Calculated properties

When PdMg8 in I4/mmm is calculated with GGA-PBE, the B_0 is 43 GPa.